Simulation summary

At the HSE06 level, an Al–Ga defect pair (Al$_{Si}$–Ga$_{Si}$) in diamond cubic elemental silicon (net spin 0 μB at charge 0 and 1 μB at charge -1) shows a generalized coordinate change ΔQ, charge states 0/-1 of 2.08 amu^½ Å and a largest atomic displacement between the 0 and -1 charge states of 0.22 Å.